Calculated properties

SrCaTi2O6 (P4/mmm)
functional: PW91
calculated bandgap: 1.82 eV